Computed values

formula & symmetry & system & theory & remark & result \\
\hline
h-BN & P63/mmc & C on N's site next to interstitial H & hybrid DFT (HSE06) & C_N–H_i(-2) is lower with its parts further apart & ε(0/2-) − Ev 4.91 eV; Ec − ε(0/2-) 0.64 eV \\
BiCu3S3 & P212121 & Cr on Cu's site, site 4a at 0.06 0.17 0.6 & r²SCAN with HSE06 band edges & - & zero-phonon line (ZPL) for hole capture at q = 0 0.99 eV; lattice reorganization energy λ (h⁺ capture, initial q = 0) 0.23 eV; average phonon energy for hole capture in charge state 0 21 meV; HR factor S, lower limit (h⁺ capture, charge state 0) 11.1; classical activation energy for non-radiative capture of a hole by the defect with charge 0 0.63 eV; free-to-bound emission peak (radiative hole capture, initial q = 0) 0.76 eV \\